First-principles data

Task: estimate the r²SCAN result for NaY3N3 in P4/mmm.
Answer: density 4.61 g/cm^3, E$_{coh}$ per atom 5.46 eV per atom and electronic DOS g(E$_{F}$) 0.124 per eV per atom

Q: What does r2SCANh give for AcLiMg$_{7}$N$_{16}$Zn$_{15}$ in No. 156?
A: The net spin moment is 0.00 μ_B/atom.

Q: What does r²SCAN give for AcClO$_{4}$W in No. 12?
A: The net spin moment is 0.00 μ_B/atom.

Q: What does PBEsol give for the Ba$_{2}$O$_{5}$Sc$_{2}$(210) surface in No. 123?
A: The E$_{surf}$ is 0.83 J/m^2.

Task: estimate the r2SCAN+rVV10 result for C$_{2}$S$_{2}$Si$_{3}$ in No. 115.
Answer: shear modulus 47 GPa and elastic modulus (E) 114 GPa

Task: estimate the r2SCAN+rVV10 result for the O$_{9}$Pb$_{3}$TiZr$_{2}$(10$\bar{1}$0) surface in No. 156 (remark: from the mean of two faces 0.9 eV apart).
Answer: electron affinity χ from a semilocal functional 2.91 eV and semilocal ionisation potential IP = E$_{vac}$ − E$_{V}$ 6.11 eV

Task: estimate the optB86b-vdW result for As$_{2}$S$_{6}$Sr$_{3}$ in No. 161.
Answer: ΔE$_{f}$ -1.33 eV per atom

As measured, ZnAl2O4 (Fd-3m) has a shear modulus of 95.1 GPa (gahnite, Voigt-Reuss-Hill average, Brillouin scattering) and a Young's modulus of 242 GPa (spinel, ceramic, fully dense).
Task: estimate the r2SCAN+rVV10 result for zinc aluminate spinel in No. 227.
Answer: shear modulus 110 GPa and elastic modulus (E) 282 GPa

Task: estimate the r2SCAN+rVV10 result for the B2 CoFe(100) surface.
Answer: E$_{surf}$ 3.31 J/m^2

Q: What does the study of doping limits (r2SCAN, against HSE06's band edges) give for CdHgP$_{8}$ in No. 2?
A: The p-type Fermi level limit above E$_{v}$ is -0.43 eV and the n-type doping limit below the conduction band minimum is 0.51 eV.

Task: estimate the r²SCAN result for the Au$_{7}$Hf$_{2}$Y(112) surface in No. 123.
Answer: E$_{surf}$ 1.29 J/m^2

Task: estimate the r²SCAN result for the Co$_{2}$Nb$_{2}$NiSi$_{3}$Ti(120) surface in No. 62 (spin-unpolarized).
Answer: E$_{surf}$ 2.73 J/m^2

Task: estimate the r²SCAN result for S$_{4}$SiZr$_{3}$ in No. 166.
Answer: ΔE$_{f}$ -1.50 eV per atom

Task: estimate the SCAN result for silver antimonate in No. 63.
Answer: ΔE$_{f}$ -1.01 eV per atom

Task: estimate the r2SCAN, from the Fermi surface result for Co$_{2}$MnTa in No. 225.
Answer: ⟨ω$_{p}$⟩ 4.14 eV

Task: estimate the r2SCAN+rVV10 result for CsSi$_{4}$Ta$_{16}$Te$_{16}$ in No. 89.
Answer: mean atomic volume 28.3 Å^3/atom

Task: estimate the r2SCAN+rVV10 result for NaCl-type americium monotelluride.
Answer: computed band gap E$_{g}$ 0.00 eV

Q: What does HSE06 give for Cd2SF2 in P42/nmc?
A: The computed minimum direct band gap is 2.38 eV.

Q: What does r2SCAN+rVV10 give for cesium tetrachlorogallate in No. 62?
A: The bulk modulus B is 13 GPa.

Task: estimate the r²SCAN result for the (01-18) surface of Cu2SbTe2 in R-3m.
Answer: E$_{vac}$ − E$_{F}$ 5.17 eV

Q: What does r2SCAN, against HSE06's band edges give for the Li$_{\mathrm{Mg}}$ defect in wurtzite-derived magnesium germanium nitride?
A: The trap depth of the deepest defect level, relative to the nearest band edge is 1.01 eV and the acceptor ionization energy ΔE$_{A}$ from the valence band edge is 1.01 eV.

Task: estimate the r²SCAN result for InTiS2 in R-3m (no spin).
Answer: density 4.41 g/cm^3, E$_{coh}$ per atom 4.43 eV per atom and electronic DOS g(E$_{F}$) 0.533 per eV per atom

Task: estimate the PBEsol result for BiCs$_{3}$S$_{4}$ in No. 62.
Answer: ΔE$_{f}$ -0.86 eV per atom

Task: estimate the r²SCAN result for Gd$_{8}$H$_{3}$K$_{8}$N$_{3}$O$_{13}$ in No. 166 (remark: the magnetic order is undecided).
Answer: net spin moment 0.20 μ_B/atom